First-principles data

Experiment gives Fe3Pt (Pm-3m) an ordered moment of 2.7 μB (ordered fcc, for Fe).
Task: estimate the GGA-PBE result for L12 Fe3Pt in Pm-3m, cubic.
Answer: largest on-site spin moment 2.769 μB

Experiment gives unstrained CrN (phase not stated) an ordered moment of 2.4 μB (for Cr, 77 K).
Task: estimate the r²SCAN result for tetragonal CrN in I4/mmm, tetragonal ([110]–[001] shear strain: +2.25%).
Answer: largest on-site spin moment 2.655 μB, strain-induced change in total energy 1.947 meV atom⁻¹ and shear stress component 2.962 GPa

Task: estimate the HSE result for orthorhombic HfNbTi2O8 in Cmm2, orthorhombic.
Answer: largest on-site spin moment 0.552 μB

Task: estimate the PBE+U result for cubic LiCr4Mn3O12 in Im-3, cubic.
Answer: largest on-site spin moment 3.940 μB

Q: What does GGA-PBE give for tetragonal YNiSnSb in I-42d, tetragonal?
A: The largest on-site spin moment is 0.000 μB.

Q: What does PW91 give for rhombohedral AuCrS2 in R3m, rhombohedral?
A: The largest on-site spin moment is 2.868 μB.

Experimentally, ErVO3 (distorted perovskite, Pnma) has an ordered moment of 4.2 μB (for Er, 4.2 K, neutron diffraction).
Task: estimate the HSEsol result for cubic ErVO3 in Pm-3m, cubic (remark: doubtful).
Answer: largest on-site spin moment 2.811 μB

Task: estimate the GGA-PBE result for Ca5Fe2Sb6 in Pbam.
Answer: largest on-site spin moment 2.800 μB